r²SCAN run on Ca2RuAuN (P4/mmm, tetragonal) finished: energy of formation = -0.69 eV per atom
r²SCAN run on TiFeAs (Pnma) finished: mean Bader charge (Ti) = 1.32 e, mean Bader charge (Fe) = 0.11 e, mean Bader charge (As) = -1.43 e
r2SCAN shifted to the HSE06 gap run on Pu2F5 (C2/c, monoclinic) finished: onset of direct absorption at 10 per μm = 1.53 eV, direct absorption at 589 nm = 31 per μm, efficiency of an ideal solar cell 0.5 μm thick by direct absorption = 26.7 %
r²SCAN run on ZrPd5Sb (P4/mmm, tetragonal) finished: states at the Fermi level per eV per atom of its element (Zr 4d) = 0.30, states at the Fermi level per eV per atom of its element (Pd 4d) = 0.16, states at the Fermi level per eV per atom of its element (Sb 5s) = 0.10, states at the Fermi level per eV per atom of its element (Sb 5p) = 0.40